First-principles data

Formula, Space group, System, Method, Surface energy [J/m2]
orthorhombic TiCu4(100), Pnma, t_film = 8.9 Å, r²SCAN+D3(BJ), 2.48